First-principles data

At the DD-r2SCAN level, Sb on Ge's site next to a vacancy of Ge in rutile GeO2 (P42/mnm) (in its lowest form at each charge) (remark: the supercell may bias an open shell's anisotropy; not checked against measurements) shows a rate of change of the formation energy with equibiaxial tensile strain in (001), charge -2, Fermi level at the top of the valence band of -362 meV/%, a lowest slope of formation energy vs. tensile strain among defect orientations, uniaxial stress along [100], charge -2, Fermi level at the valence band maximum of -107 meV/% and a strain coefficient of the formation energy (tension positive) for uniaxial loading along [100] with free lateral relaxation, most positive over orientations, charge -2, Fermi level at EV of -82 meV/%.

According to r2SCAN molecular dynamics, a primary knock-on nitrogen atom in disilicon dinitride oxide (sinoite (c < b < a), bonded to 3 Si, 200-atom model, 0 K, kick ~3° from [001], 63° from aiming at a bonded neighbour, trajectory line 0.2 Å from the N atom 4.8 Å ahead, 61.6 eV knock-on, one trajectory) has a recoil atom kinetic energy after 25.85 fs of 6.40 eV, a recoil atom kinetic energy after 39.23 fs of 3.76 eV, a recoil atom kinetic energy after 57.89 fs of 2.20 eV, a recoil atom kinetic energy after 87.37 fs of 0.40 eV, a recoil atom kinetic energy after 129.7 fs of 0.66 eV and a recoil atom kinetic energy after 195.41 fs of 0.13 eV.

At the HSE06 on r2SCAN geometries level, an O atom (bonded to 1 In and 1 Ga; 2.86 Å from the defect) at an O vacancy (charge +2; the missing O was bonded to 4 In; nearest metals In at 2.2 Å, In at 2.5 Å, In at 2.6 Å, In at 2.7 Å and In at 3.1 Å) in amorphous indium gallium zinc oxide with an atomic ratio of In:Ga:Zn = 3:1:1 (remark: such values missed their lab check; a learned potential made the glass) shows a ¹⁷O NMR quadrupolar coupling parameter C_Q of 5.20 MHz.

According to r2SCAN, an O atom (bonded to 3 Ga; 2.80 Å from the defect) at an O vacancy (charge +2; the missing O was bonded to 3 Ga; nearest metals Ga at 2.1 Å, Ga at 2.2 Å, Ga at 3.0 Å, Ga at 3.1 Å and Ga at 3.3 Å) in amorphous Ga2O3 (a-Ga2O3) (remark: such values missed their lab check; a learned potential made the glass) has a ¹⁷O NMR quadrupolar coupling parameter C_Q of 6.57 MHz and an asymmetry parameter η of the electric field gradient tensor of 0.51.

At the HSE06 ΔSCF on r2SCAN+rVV10 geometries level, a surface O atom (bonded to Si, and to Mo of the adsorbate; 0.2 Å below the adsorbate-free surface's top heavy atom) beside the adsorbed product of the step O-Mo(NtBu)2(NMe2)* + H2O → O-Mo(NtBu)(NHtBu)(NMe2)(OH)* (earlier: Mo(NtBu)2(NMe2)2 binds at O-H and loses NMe2 as HNMe2) on α-cristobalite SiO2(101) slab with single (Q3) silanols at a coverage of 4.9 nm⁻² (surface coverage 0.61 nm⁻²) (remark: its lab check passed, but had no case like this; the product may have lower forms) shows an O 1s BE (vs. E_vac of the adsorbate-free surface, one-point calibration to experiment) of 536.63 eV and an O 1s binding energy shift relative to the substrate peak of -1.32 eV.

At the r2SCAN+rVV10 level, a free-standing (001) film of 6 cation layers cut from tetragonal (P42/nmc) Hf0.5Zr0.5O2 (indexed on a 3.6 × 3.6 × 5.2 Å cell, Hf and Zr in alternate planes, with 1 HF taken up on each face per 26 Å² cell) (remark: not checked against measurements; the film left that phase as it relaxed, and what it became depends on the search; sensitive to the arrangement of H) shows an average bond length d_avg in cation layer 1 counted from the side where the vacuum level is higher of 2.094 angstrom, an average bond length d_avg in cation layer 2 counted from the side where the vacuum level is higher of 2.115 angstrom, an average bond length d_avg in cation layer 3 counted from the side where the vacuum level is higher of 2.117 angstrom, an average bond length d_avg in cation layer 4 counted from the side where the vacuum level is higher of 2.117 angstrom, an average bond length d_avg in cation layer 5 counted from the side where the vacuum level is higher of 2.116 angstrom and an average bond length d_avg in cation layer 6 counted from the side where the vacuum level is higher of 2.092 angstrom.

According to RPBE, a 4-atom Sb cluster on Ru(0001), with a full layer of H in fcc hollows (unreacted with the surface) (remark: the same calculation in r2SCAN+rVV10 missed its lab check) has an energy of the non-flat (heaped or upright) geometry referenced to the flat-lying geometry of 1.44 eV.

According to rev-vdW-DF2, the band of the antisymmetric Mo-C stretch of C bonded to three Mo and O (mixed with the skeletal bend at C bonded to three Mo and O; one mode per cell) at the reacting site after the step Ru(dmbd)(CO)3 → Ru(dmbd)(CO)2* + CO* (dmbd = 2,3-dimethylbutadiene) on Mo(110) (clean) (1.1 nm² supercell) (remark: not checked against measurements; the product may have lower forms) has an IR band intensity per simulation cell (electric field along the surface normal) of 0.1 km/mol.